According to HSE06 ΔSCF on r2SCAN geometries, the nearest metal to an H on metal at an O vacancy holding one H (charge -1; with two electrons trapped on metals) in amorphous indium gallium zinc oxide with an atomic ratio of In:Ga:Zn = 4:2:3 (remark: not checked against measurements; a learned potential made the glass; without the cell's charged background, about 0.2 eV higher per unit of positive charge; most sites may ionize in a larger cell; some sites include a lasting rearrangement of the glass; most sites are probably less stable than at charge +1) has a mean In 3d core-level binding-energy shift over 5 In sites (relative to the In mean in the defect-free film) of 0.14 eV, an In 3d binding energy minus its mean value in the defect-free film (minimum over 5 In sites) of -0.32 eV and a XPS binding-energy shift of In 3d from the indium average in the defect-free film (highest value among 5 sites where the probed atom is In) of 0.56 eV. At the r2SCAN+SOC + Boltzmann transport with a constant mean free path level, K2Mg5Sn3 (space group I4/mmm) (r2SCAN structure) (remark: the same calculation in r2SCAN missed its lab check; so anisotropic that a polycrystal's value can lie far from the mean) shows a single-band carrier concentration at 295 K from the absolute value of the mean RH of 0.150 ×10²² cm⁻³ and a μH/λ at 295 K (mean free path λ in nm) of 3.76 cm²/(V s). According to rev-vdW-DF2, the adsorbate cyclo[C(CC)CCHCHCH] on an IrAl(110) slab with Al and Ir both in the terminating layer has a d_min(C–Ir), adsorbate C to surface Ir of 2.00 Å, a d_min(C–Al), adsorbate C to surface Al of 2.15 Å and a longest C-C bond length in the adsorbate of 1.49 Å. According to ωB97M-V/C-PCM//B3LYP-D4, the cleavage of the In–As bond by HBr in water for the In(OH)2(H2O)-AsH2 cluster model of InAs (3 further explicit waters, etchant at 1 mol/L, its parts already together, a path on which the metal first binds the new group) (remark: this method missed its lab check; includes the metal's uptake of water; the metal may hold too few waters) has a G_rel of the product complex (25 °C, reference: infinitely separated reactants) of -18.1 kJ/mol. According to TASK, near-interface Si_C in SiO2/4H-SiC (polar faces) (0.4 Å into the 4H-SiC from interface 2, the C face, (000-1), of 4H-SiC against SiO2, at a site bonded to 4 Si) (remark: one site in one model; one charge is only metastable; the same calculation in HSE06 missed its lab check) has a trap energy ET − EV for the 0/-1 transition, with EV of 4H-SiC of 4.69 eV. At the a mean-field microkinetic model on rev-vdW-DF2 (worse than guessing on published processes) level, thermal ALD, film: CoSi, starting surface: CoSi(100), mixed Co/Si termination, pulse sequence: Co(CO)3(NO), SiH4 (doses: 10 Pa for 2 s then 100 Pa for 10 s, with 5 s purges) (remark: this model missed its lab check; growth from the precursor alone may be false; the model has no sink for the precursor's carbon, so any that stays limits growth; saturation is unsure, as dense layers rebuild the surface; self-limited growth, off the film's composition, with solid SiO2 favoured; the precursor alone deposits more if its residues can form a compound; may be a numerical spike) shows a net per-cycle Co growth at 200 °C of 3.2 atoms/nm² and a net per-cycle Si growth at 200 °C of 6.4 atoms/nm². According to ωB97M-V//ωB97X-D3(BJ), the gas-phase dissociative ionization e⁻ + GeCl3(dmae) → GeCl3⁺ + dmae + 2 e⁻ (dmae: 2-dimethylaminoethoxo) (remark: not checked against measurements) has a minimum energy thermochemically required for the reaction at 0 K of 12.26 eV. According to rev-vdW-DF2 on r2SCAN+rVV10 geometries, one H2 molecule on free-standing graphene with a divacancy whose 4 rim atoms are replaced by N (remark: r2SCAN+rVV10 missed its lab check on the few such cases measured; the molecule can also react with the sheet) has an energy of the physisorbed state relative to the separated adsorbate and surface of -0.103 eV. According to LAK ΔSCF on r2SCAN geometries, an O atom (neighbours Ga at 1.98 Å (which has 5 O), Zn at 1.98 Å (4 O), Ga at 2.02 Å (3 O), Zn at 2.05 Å (4 O); 3.27 Å from the defect) at an O vacancy holding one H (charge -1; as H on metal; the missing O was bonded to 1 In, 1 Ga and 2 Zn; nearest metals Zn at 1.4 Å, Ga at 1.6 Å, Zn at 2.3 Å, In at 2.4 Å and Ga at 3.4 Å) in amorphous In-Ga-Zn oxide (In:Ga:Zn = 1:3:2) (remark: not checked against measurements; a learned potential made the glass; it may ionize in a larger cell; metals trap two of the electrons, and in HSE06 such forms are almost never as stable as charge +1; without the cell's charged background, about 0.2 eV higher per unit of positive charge) has an O 1s XPS binding energy shift vs. the mean over O atoms in the defect-free film of 0.07 eV. At the ωB97M-V/C-PCM//B3LYP-D4 level, the aqueous cleavage of the Si-O bond of Si(OH)2-O in the ring Si(OH)2O(Si(OH)2O)2 (a cluster model of strained SiO2) by water (3 further explicit waters, in pure water, associative path) (remark: this method missed its lab check; in ωB97M-V/SMD it lies below a neighboring minimum, so is no barrier from that side) shows a Gibbs energy change at 25 °C on going from the separated reactants to transition state 1 (Si-O formation accompanied by 2 H transfers) of 82.5 kJ/mol. According to r2SCAN, an interstitial nitrogen atom in rhombohedral ZnInGaO4 (space group R3m) has a Q_Bader(N), q = +3 of 0.48 e, a Q_Bader(N), q = +2 of 0.16 e, a Q_Bader(N), q = +1 of -0.15 e and a Q_Bader(N), q = 0 of -0.51 e. At the scalar-relativistic PBE0 level, an isolated pair of neutral Al and Ar atoms (lowest electronic state found, relative to the separate atoms) (remark: not checked against measurements) shows a potential energy of interaction with the atoms 0.125 Å apart of 11705.9 eV, a potential energy of interaction with the atoms 0.15 Å apart of 8556.4 eV, a potential energy of interaction with the atoms 0.2 Å apart of 4954.7 eV, a potential energy of interaction with the atoms 0.25 Å apart of 3115.0 eV, a potential energy of interaction with the atoms 0.3 Å apart of 2106.3 eV and a potential energy of interaction with the atoms 0.35 Å apart of 1518.4 eV. At the DLPNO-CCSD(T)/CBS//B3LYP-D4 plus ωB97M-V/SMD solvation with no outer waters and a literature proton hydration energy level, Ti(OH)4(H2O)2(aq) + H⁺ + H2NSO3⁻ = Ti(H2NSO3)(OH)3(H2O)2(aq) + H2O (ligand, in any protonation state: sulfamate) (remark: not checked against measurements, and ωB97M-V/SMD's mean absolute error on binding constants is 8.1 log units) shows a common logarithm of the reaction equilibrium constant at 25 °C of 4.3. According to HSE06 (relaxed in HSE06), one added water molecule (whole or as two hydroxyls) in amorphous In-Ga-Zn oxide (In:Ga:Zn = 1:1:4) (at a site beside a void where it rests at charge 0 as two hydroxyls, with O bonded to Zn at 2.11 Å, In at 2.26 Å, and O bonded to Zn at 1.97 Å, Zn at 2.08 Å, Zn at 2.18 Å) (remark: a learned potential made the glass; not checked against measurements, and a related check on crystals missed; one site in one model; includes a lasting rearrangement of the glass) has a ΔE(molecule → 2 OH) of -0.52 eV. According to CCSD(T)//ωB97X-D3(BJ), the gas-phase dissociative ionization e⁻ + InMe2 → InMe⁺ + CH3 + 2 e⁻ (remark: not checked against measurements) has a minimum energy thermochemically required for the reaction at 0 K of 8.45 eV. At the r2SCAN level, Al in place of Ga with additional F near the interface of amorphous SiO2 atop amorphous InGaZnO4 in model 2 (2.3 Å into the amorphous InGaZnO4 from interface 1) (remark: one site in one model; the passivant doesn't stay bonded at the defect; not checked against measurements) shows an Eb(F) referenced to F interstitial 7.0 Å inside a-InGaZnO4, bound > 0, EF = midgap of a-InGaZnO4 of 0.50 eV and a binding energy of F relative to interstitial F at 7.0 Å into the amorphous InGaZnO4, positive for bound, EF at the a-InGaZnO4 CBM of 0.50 eV.